PbMg8Hg16Cd7S32 (I-42m) (anion: S) was studied in HSEsol, where its energy of hydrolysis to H2S equals -0.24 eV per H₂O.